DFT results

At the HSE level, a neutral missing tellurium atom (site 1 of 3) in a sheet of ordered W0.5Mo0.5Se0.5Te1.5 (simulation box of 36 atoms) (remark: doubtful) shows an ionization potential (IP) of 5.44 eV.

According to HISS, the orthorhombic In3NP2 (110) surface (space group Cmc21) (7.7 Å thick) has a calculated bandgap of 2.18 eV.